| Compound | Symmetry | Case | Theory | Mean nearest-neighbour distance [Å] | Geometric slab thickness excluding atomic radii [Å] | Shortest interatomic distance d_min [Å] |
|---|---|---|---|---|---|---|
| GeO2 | Cc | (010) surface, 8.9 Å film | r2SCAN | 1.751 | 6.095 | 1.710 |